{"formula": "Sb substituting for one Si atom at a depth of 0.6 Å in Co/Si-terminated CoSi(100)", "case": "optimized geometry has Sb off its nominal site", "xc": "RPBE on rescaled rev-vdW-DF2 geometries", "remark": "the same calculation in rev-vdW-DF2 missed its lab check on pure metals", "energy of segregation from the corresponding site 4.4 Å deep to this site (negative if favorable) [eV]": -1.97}
{"formula": "gas-phase reaction Hf(CH3)2Cp2 + SiH(OSiH3)3 → Hf(Si(OSiH3)3)(CH3)2Cp + CpH", "case": "second reactant: a molecular model of a hydride; surface modeled: silica", "xc": "transition-state theory with Eckart tunneling on r2SCAN-D4//ωB97X-D3(BJ)", "remark": "not checked against measurements", "base-10 logarithm of the limiting high-pressure rate constant k∞ in cm³ molecule⁻¹ s⁻¹ at 100 °C": -49.0, "base-10 logarithm of the limiting high-pressure rate constant k∞ in cm³ molecule⁻¹ s⁻¹ at 200 °C": -42.4, "base-10 logarithm of the limiting high-pressure rate constant k∞ in cm³ molecule⁻¹ s⁻¹ at 300 °C": -38.1, "base-10 logarithm of the limiting high-pressure rate constant k∞ in cm³ molecule⁻¹ s⁻¹ at 400 °C": -35.0}